Within rev-vdW-DF2//r2SCAN+rVV10, tetrakis(dimethylamido)hafnium adsorbed on a full inhibitor layer of 1,3-diisopropylimidazol-2-ylidene (bound by IiPr → C9H15N2* + ½ H2; 1.3 per nm²) on clean W(110) (A = 1.48 nm² per cell) (remark: not checked against measurements; the reference layer relaxed to a lower form) is found to have a molecular adsorption energy (negative if bound) of -0.93 eV.
Within ωB97M-V//r2SCAN+rVV10, CF2 adsorbed on amorphous Al2O3 with 7.2 F per nm² (coverage 0.90 per nm², reacted: split into CF (on Al and O) and F (on Al), 1 C-F bond opened) (remark: not checked against measurements; one small patch, and a learned potential made the glass; the surface is metastable, as it has a lower form; other products may be lower) is found to have a reactive adsorption energy from the gas (negative if exothermic) of -2.92 eV.
a lone niobium adatom on Nb(110) was studied in PBEsol (remark: the same calculation in r2SCAN+rVV10 missed its lab check on metal adatoms; functionals disagree on its spin), where its adsorption energy from the free atom (negative if bound) equals -6.141 eV.
Within LAK on r2SCAN geometries, an O atom (neighbours Ga at 1.83 Å (which has 3 O), In at 2.13 Å (5 O), In at 2.15 Å (6 O); 2.91 Å from the defect) at an O vacancy (charge +1; the missing O was bonded to 2 Ga and 1 Zn; nearest metals Ga at 1.7 Å, Ga at 1.9 Å, Zn at 2.3 Å, Ga at 3.6 Å and In at 3.8 Å) in amorphous InGaZnO4 of low density (4.75 g/cm³) (remark: not checked against measurements; a learned potential made the glass; this form is never the stable one in HSE06) is found to have an isotropic ¹⁷O hyperfine coupling of -37.9 MHz, a principal ¹⁷O hyperfine value (smallest in size) of -26.0 MHz, a principal ¹⁷O hyperfine value (middle in size) of -26.2 MHz and a principal ¹⁷O hyperfine value (largest in size) of -61.6 MHz.
Within RPBE, TaN (P-6m2) (WC-type structure, under a constant hydrostatic tension of 2 GPa) is found to have a lattice constant a of 2.971 Å and a lattice constant c of 2.918 Å.
Within HSE06, Cd on Si's site in α-quartz SiO2 (P3221) (net spin 4 μB at charge +2 and 3 μB at charge +1, in a metastable form at charge +1) (remark: the same atoms are lower as another defect; the spin is unsure; such energies were too low in their lab check) is found to have a vertical emission energy if radiative (electron capture at charge +2) of 6.61 eV and a vertical photoionization energy (hole release from charge +2) of 1.22 eV.
the gas-phase ligand exchange MoOCl4 + SiH2I2 → MoOCl3I + SiH2ClI was studied in transition-state theory with Eckart tunneling on ωB97M-V//ωB97X-D3(BJ) (remark: not checked against measurements), where its log10 of the reaction probability per collision (100 °C, high-pressure limit) equals -16.0, its log10 of the reaction probability per collision (200 °C, high-pressure limit) equals -13.9, its log10 of the reaction probability per collision (300 °C, high-pressure limit) equals -12.5 and its log10 of the reaction probability per collision (400 °C, high-pressure limit) equals -11.5.
Within r2SCAN with spin–orbit coupling, GeP3 (R-3m) (r2SCAN-relaxed structure) is found to have a product ρλ of resistivity and mean free path (constant mean free path, along a) of 26.2 ×10⁻¹⁶ Ω m², a product ρλ of resistivity and mean free path (constant mean free path, along c) of 16.5 ×10⁻¹⁶ Ω m² and a product ρλ of resistivity and mean free path (constant mean free path, from the conductivity's mean over directions) of 21.9 ×10⁻¹⁶ Ω m².
the reaction Co(acac)2(g) + Al(CH3)3(g) → CoAl(s) + 9/5 CH2CCHCCH(g) + 4 CO(g) + 79/10 H2(g) (acac: acetylacetonate) was studied in optB88-vdW//rev-vdW-DF2 (remark: this method missed its lab check, putting depositions too far uphill), where its electronic reaction energy equals 13.14 eV, its reaction free energy with each gas at 1 bar (200 °C) equals 3.54 eV, its reaction free energy with each gas at 1 bar (300 °C) equals 1.94 eV and its reaction free energy with each gas at 1 bar (400 °C) equals 0.32 eV.
gas-phase dissociative attachment (e + Ir(CO)4 → CO + Ir(CO)3⁻) was studied in r2SCAN-D4//ωB97X-D3(BJ) (remark: not checked against measurements), where its thermochemical threshold energy at 0 K equals -1.08 eV.
The reaction AlMe3 → AlMe2* + Me* (AlMe3 = trimethylaluminium) at a full inhibitor layer of bis(dimethylamino)dimethylsilane (bound by SiMe2(NMe2)2 → SiC6H17N2* + ½ H2; 1.9 per nm²), less one molecule per cell, on clean Ru(0001) (1.57 nm² supercell, gas pressure 10 Pa) was studied in transition-state theory on r2SCAN+rVV10 (remark: not checked against measurements; an unconfirmed saddle; the product can fall back, so it assumes a further step that takes 1 s; with estimated vibrations), where its log10 of the net rate per site in s⁻¹, ignoring competing reactions (150 °C) equals 4.4, its log10 of the net rate per site in s⁻¹, ignoring competing reactions (250 °C) equals 3.9 and its log10 of the net rate per site in s⁻¹, ignoring competing reactions (350 °C) equals 3.4.
cadmium-doped InP (F-43m) with a dopant concentration of 7.3×10²⁰ atoms/cm³ (3.7% of the indium replaced) (ordered doping with neutral centers, lattice parameters constrained to undoped r2SCAN+rVV10 values, excluding spin-orbit coupling) was studied in HSE06 on r2SCAN geometries (remark: not checked against measurements), where its band velocity relative to the undoped band's (corrected for the array's band folding, at the Fermi surface) equals 1, its spectral weight kept by the unfolded band (at the Fermi surface) equals 93 %, its share of the band on Cd (at the Fermi surface) equals 3.1 % and its share of the band on the replaced atom before doping (at the Fermi surface) equals 1.0 %.
The mean line of the regular Ti atoms inside the electrode in a stack of amorphous Ta2O5 capacitor with TiN(001) electrodes was studied in LAK ΔSCF on r2SCAN geometries (remark: one small model of the interface), where its core-level Ti 2p3/2 binding energy (from the Fermi level, calibrated to one measured line) equals 454.99 eV.
Within harmonic transition-state theory on RPBE//rev-vdW-DF2, the MoSi2(112) surface reaction (CH3)3CN* → CH3C(CH2)(CH3)N* + H* (tetragonal structure, Si-terminated slab, 16.9 at./nm² of preadsorbed Si) (in-plane cell area 1.24 nm²) (remark: the surface itself rearranges; the layer rearranges into a lower form than its reference; the layer has a lower arrangement that the search missed; counts from the reactant's rearranged layer) is found to have a log10 of the forward rate constant in s⁻¹ (200 °C) of -10.8, a log10 of the forward rate constant in s⁻¹ (300 °C) of -6.7, a log10 of the forward rate constant in s⁻¹ (400 °C) of -3.9 and a log10 of the backward rate constant in s⁻¹ (300 °C, per site at unit coverages) of -10.9.
Within HSE06 on r2SCAN geometries, an O atom (bonded to 2 In and 2 Zn; 3.28 Å from the defect) at an O vacancy (charge +2; the missing O was bonded to 2 In and 2 Zn; nearest metals Zn at 2.3 Å, In at 2.5 Å, In at 2.7 Å, Zn at 3.1 Å and Zn at 3.2 Å) in amorphous InZnO_x (In/Zn = 1/1) (remark: such values missed their lab check; a learned potential made the glass) is found to have a quadrupole coupling C_Q of ¹⁷O of 1.88 MHz.
The band of the bend of OH bonded to two Hf (the highest in wavenumber of 5 such; one mode per cell) at the reacting site after the step O-HfCl3* + H2O → O-HfCl2(OH)* + HCl (earlier: HfCl4 binds at O-H and loses Cl as HCl) on HfO2(-111) (monoclinic, hydroxylated, terminal OH 2.3/nm², bridging OH 2.3/nm²) (in-plane cell area of 1.3 nm²) was studied in PBEsol (remark: such values missed their lab check in r2SCAN+rVV10; the product may have lower forms), where its harmonic wavenumber equals 793 cm-1.
Si2H6 adsorbed on bare monoclinic ZrO2(-111) (coverage 0.75 per nm², reacted: split into SiH3 (on O) and SiH3 (on Zr), 1 Si-Si bond opened) was studied in ωB97M-V//r2SCAN+rVV10 (remark: not checked against measurements; other products may be lower), where its reactive adsorption energy from the gas (negative if exothermic) equals -1.58 eV.
Within scalar-relativistic r2SCAN, a free pair of neutral helium and arsenic atoms (lowest-lying electronic state obtained) is found to have a highest occupied orbital energy (0.7 Å apart) of -5.70 eV, a highest occupied orbital energy (0.8 Å apart) of -5.51 eV, a highest occupied orbital energy (0.9 Å apart) of -5.35 eV, a highest occupied orbital energy (1 Å apart) of -5.21 eV, a highest occupied orbital energy (1.1 Å apart) of -5.09 eV and a highest occupied orbital energy (1.2 Å apart) of -4.98 eV.
YPd2Al (P63/mmc) (r2SCAN structure) was studied in r2SCAN + Boltzmann transport with a constant mean free path (remark: this method missed its lab check; the mean Hall coefficient's sign depends on the scattering that is assumed; the bands' parts of the mean Hall coefficient nearly cancel, so unequal scattering could change even its sign), where its ordinary weak-field Hall coefficient at 295 K (negative if electron-like) (field along a) equals -1.14 ×10⁻¹⁰ m³/C, its ordinary weak-field Hall coefficient at 295 K (negative if electron-like) (field along c) equals -0.004 ×10⁻¹⁰ m³/C and its ordinary weak-field Hall coefficient at 295 K (negative if electron-like) (averaged over directions) equals -0.759 ×10⁻¹⁰ m³/C.
Within ωB97M-V//ωB97X-D3(BJ), the gas-phase dissociative electron attachment e⁻ + BFCl2 → BFCl⁻ + Cl (remark: not checked against measurements) is found to have a thermochemical threshold energy at 0 K of 3.78 eV.
Within rev-vdW-DF2 with HSE06 band edges, Ti on Cd's site in wurtzite CdS (P63mc) (with the pure elements as reservoirs) (remark: not checked against measurements) is found to have a formation energy with Fermi level in mid gap of -1.35 eV and a most stable charge with Fermi level in mid gap of 2 e.
MoO2I adsorbed on Mo(110) was studied in detailed balance with unit sticking on rev-vdW-DF2 (remark: this method missed its lab check on binding energies; a bond is so stretched that an adsorbate may be little more than its pieces; some starts fell apart, so it may be short-lived), where its log10 of the desorption rate constant in s⁻¹ (200 °C) equals -47.3, its log10 of the desorption rate constant in s⁻¹ (300 °C) equals -35.8 and its log10 of the desorption rate constant in s⁻¹ (400 °C) equals -27.7.
A defect pair of a N vacancy defect and H at an interstitial site (Vac(N)–H(i)) in wurtzite AlN (charge +1, spin 1/2, about C1 symmetry, nucleus: N with 4 Al at 1.85 to 1.90 Å, 1.85 Å from the atom with the most spin, mean of 2 alike) was studied in r2SCAN on HSE06 geometries (remark: this charge is never the stable one; the sign means little, as η is near 1), where its quadrupole coupling eQVzz/h of ¹⁴N equals 0.17 MHz.
Within HISS, N on O's site in amorphous In-Ga-Zn oxide (In:Ga:Zn = 2:2:1) (at an O site originally bonded to Ga at 1.86 Å, Ga at 1.92 Å, In at 2.17 Å) (remark: a learned potential made the glass; not checked against measurements, and a related check on crystals missed; a single hole may be bound too weakly; one site in one model) is found to have an effective correlation energy U of 0.50 eV.